Calculated properties

At the r²SCAN molecular dynamics level, the recoil ejection of F from the surface of Cl-passivated Si(100)-2×1 (one Cl on every dimer atom) after Cl-to-F exchange at an areal density of 1.7 nm⁻² (kick along the outward normal to the F atom, which has 1 F-Si bond to the surface and lies 0.44 Å below the highest atom, 1.18 nm² cell at 0 K, one trajectory after a recoil of 6.889 eV) shows a gain in potential energy (at 6.74 fs) of 1.64 eV, a gain in potential energy (at 14.89 fs) of 3.35 eV, a gain in potential energy (at 25.29 fs) of 4.56 eV, a gain in potential energy (at 36.22 fs) of 5.31 eV, a gain in potential energy (at 52.19 fs) of 5.77 eV and a gain in potential energy (at 70.47 fs) of 5.82 eV.